Calculated properties

| compound | case | theory | remark | ¹⁷O quadrupole coupling constant (C_Q) [MHz] | η (EFG) |
|---|---|---|---|---|---|
| non-crystalline Ga-Zn oxide of metal composition Ga:Zn = 1:2 | O atom (bonded to 2 Ga and 2 Zn; 2.92 Å from the defect) at interstitial H (charge -1; as a hydroxyl; nearest metals Ga at 2.4 Å, Ga at 2.6 Å, Zn at 2.6 Å, Zn at 2.8 Å and Zn at 3.0 Å) | r2SCAN | such values missed their lab check; a learned potential made the glass; metals trap two of the electrons, and in HSE06 such forms are almost never as stable as charge +1 | 3.33 | 0.40 |